Calculated properties

NpB6O12 in C2/c
functional: r²SCAN+rVV10
shear modulus: 30 GPa
Young's modulus: 75 GPa

Th₄Te₅ in I4/m, tetragonal
functional: DFT (r2SCAN)
shear modulus: 24 GPa
Young's modulus: 63 GPa

Sr3V2O8 in R-3m
functional: DFT (r2SCAN)
shear modulus: 39 GPa
Young's modulus: 102 GPa

omeiite (OsAs₂)
functional: DFT (r2SCAN)
shear modulus: 134 GPa
Young's modulus: 322 GPa

Ca₂PaN₃ in Cmcm, orthorhombic
functional: DFT (r2SCAN)
shear modulus: 26 GPa
Young's modulus: 70 GPa

Na2Ga2ThSi3O12 in I41/acd
functional: DFT (r2SCAN)
shear modulus: 82 GPa
Young's modulus: 211 GPa

Gd₄Ti₃O₁₂ in P2₁/c, monoclinic
functional: DFT (r2SCAN)
shear modulus: 78 GPa
Young's modulus: 200 GPa

Bi₃Se₂S₂ in C2/m, monoclinic
functional: r²SCAN+rVV10
shear modulus: 8 GPa
Young's modulus: 22 GPa

Pt₄Ga₃Ge₅ in P4̄3m, cubic
functional: DFT (r2SCAN)
shear modulus: 27 GPa
Young's modulus: 75 GPa

ZnInAlTiN4 in Pc
functional: DFT (r2SCAN)
shear modulus: 74 GPa
Young's modulus: 194 GPa

BaSr4O5 in P63/mmc
functional: r²SCAN+rVV10
shear modulus: 53 GPa
Young's modulus: 134 GPa

CsBeAlTe3 in C2/c
functional: r²SCAN+rVV10
shear modulus: 13 GPa
Young's modulus: 35 GPa

Ta₆B₄C₅ in C2/m, monoclinic
functional: DFT (r2SCAN)
shear modulus: 217 GPa
Young's modulus: 531 GPa

Tb₂MoSi₂ in C2/m, monoclinic
functional: DFT (r2SCAN)
shear modulus: 58 GPa
Young's modulus: 146 GPa

KZr₂SbTe₂ in P3̄m1, trigonal
functional: r²SCAN+rVV10
shear modulus: 27 GPa
Young's modulus: 69 GPa

GeF₂ (germanium difluoride) in P2₁2₁2₁, orthorhombic
functional: DFT (r2SCAN)
shear modulus: 7 GPa
Young's modulus: 17 GPa

LiLaMo₆Se₆S₂ in P1, triclinic
functional: r²SCAN+rVV10
shear modulus: 43 GPa
Young's modulus: 109 GPa

SrSnAs₂ in R3̄m, rhombohedral
functional: r²SCAN+rVV10
shear modulus: 29 GPa
Young's modulus: 75 GPa

PaOI₃ in Cmcm, orthorhombic
functional: r²SCAN+rVV10
shear modulus: 15 GPa
Young's modulus: 39 GPa

Ho5Tm3Ir2Ga2 in F-43m
functional: DFT (r2SCAN)
shear modulus: 33 GPa
Young's modulus: 86 GPa

Hf₄AgB₆Bi in P3m1, trigonal
functional: DFT-PBEsol
shear modulus: 72 GPa
Young's modulus: 188 GPa

LiGaSe₂ (lithium gallium selenide) in P4̄m2, tetragonal
functional: r²SCAN+rVV10
shear modulus: 20 GPa
Young's modulus: 51 GPa

AgZn₂AlTe₄ in I4̄2m, tetragonal
functional: DFT (r2SCAN)
shear modulus: 21 GPa
Young's modulus: 56 GPa

Cr4Co2IrPt in Pmmn
functional: DFT (LDA)
shear modulus: 150 GPa
Young's modulus: 390 GPa

D019 WIr₃
functional: r²SCAN+rVV10
shear modulus: 218 GPa
Young's modulus: 551 GPa

KLiTiSiO₅ in P4/nmm, tetragonal
functional: DFT (r2SCAN)
shear modulus: 57 GPa
Young's modulus: 144 GPa

YCu₆O₈Cl in Fm3̄m, cubic
functional: DFT (r2SCAN)
shear modulus: 55 GPa
Young's modulus: 147 GPa

SrSiF in R3̄m, rhombohedral
functional: r²SCAN+rVV10
shear modulus: 43 GPa
Young's modulus: 106 GPa

VF₄ (vanadium tetrafluoride) in C2/c, monoclinic
functional: r²SCAN+U+rVV10
shear modulus: 15 GPa
Young's modulus: 36 GPa

MgHf₂B₃ in P3̄m1, trigonal
functional: DFT (r2SCAN)
shear modulus: 94 GPa
Young's modulus: 231 GPa

KZr₂AsN₂ in P3̄m1, trigonal
functional: DFT (r2SCAN)
shear modulus: 62 GPa
Young's modulus: 155 GPa

Ni7Pt4Zn2In3N2 in P4/mmm
functional: DFT (r2SCAN)
shear modulus: 64 GPa
Young's modulus: 173 GPa